compound	symmetry	case	theory	remark	result
In2Cu2Se3S(110)	C2	terminated by Cu over Se, from the bulk band edges	r2SCAN	-	ionization energy 5.12 eV
Rh3YC(111)	Pm-3m	terminated by C over YRh3 and, on the other side, terminated by YRh3 over C	r2SCAN	-	mean surface energy γ 1.95 J/m^2; half the trace of the mean surface stress tensor (tensile positive) 2.2 N/m
Al2Ca3P4	C2/c	Ca_Al defect, under the most favorable growth conditions for the defect	r²SCAN with HSE06 band edges	further charges may be stable	formation energy in the +1 charge state with the Fermi level at the valence band maximum 2.76 eV; formation energy in the 0 charge state with the Fermi level at the valence band maximum 2.12 eV; formation energy in the -1 charge state with the Fermi level at the valence band maximum 2.27 eV
Ga8SbAs7	F-43m	As on Ga's site, site 16e at 0.13 0.13 0.13	HSE06	further charges may be stable	(+1/+2) double donor level above the valence band 0.36 eV; (+1/+2) double donor level below the conduction band 0.55 eV; (0/+1) donor level above the valence band 0.69 eV; donor ionization energy (0/+1) 0.22 eV
hexagonal lanthana	-	vacancy-mediated Cl diffusion on the O sublattice, triply positive	r2SCAN	The guest and the vacancy have formal charges of one sign, so they may repel, and be kept together only by the definition; In r2SCAN a form with the empty site further from the guest, or the host further rearranged, lies up to 0.2 eV below the lowest compact form	energy barrier for migration within the (0 0 1) plane 1.03 eV; migration barrier ΔEm in all three dimensions (upper limit) 3.25 eV
cuprite copper(I) oxide	-	V_O⁰ defect, net charge 0	r2SCAN	this method missed its lab check	energy of formation taking half the total energy of an isolated O2 molecule as the reference 2.25 eV
CuHoSi(0001)	P63/mmc	terminated by a half-occupied layer of Ho over CuSi	r2SCAN	-	mean in-plane tensile surface stress 0.2 N/m
Lu2BaO4	Pnma	F_O defect, 4c site (0.39, 0.25, 0.52), most favorable growth conditions for this defect	r²SCAN with HSE06 band edges	-	formation energy in the +1 charge state with the Fermi level at the valence band maximum -3.20 eV; formation energy in the 0 charge state with the Fermi level at the valence band maximum 1.47 eV
La2PtAl6Si4	R-3m	(0001) surface, ending in Al over Si	r2SCAN	-	surface energy γ 0.96 J/m^2
CuSrTeF	P4/nmm	V_F defect, under the most favorable growth conditions for the defect	r²SCAN with HSE06 band edges	-	formation energy for EF in the middle of the band gap 2.18 eV
Nb2Ba2O7(100)	Cmc21	terminated by Nb2Ba2O7 over Nb2Ba2O7	r2SCAN	-	surface energy γ 0.87 J/m^2
In2Ba3O6	I4/mmm	N_O defect, Wyckoff position 8g (0, 0.5, 0.08)	HSE06	-	(0/+1) donor level above the valence band 0.57 eV; donor ionization energy (0/+1) 1.52 eV; acceptor ionization energy (−1/0) 1.97 eV; (−1/0) acceptor level below the conduction band 0.13 eV
SrBi6O20P4	P-1	V_Sr⁰ defect, strontium chemical potential at its upper limit	r2SCAN	-	E_f 11.06 eV
zinc oxide	-	Al_Zn-Al_Zn complex	HSE06	-	net magnetic moment of the defect with charge +2 0 Bohr magnetons
In2V0.25Ti0.75O5	Pnma	random alloy	r²SCAN+U	-	site-averaged size of the atomic-sphere spin moment on vanadium 0.74 Bohr magnetons
VSe	P63/mmc	(11-20) surface, ending in Se over V, from the bulk band edges	HSE06	-	ionization energy 5.64 eV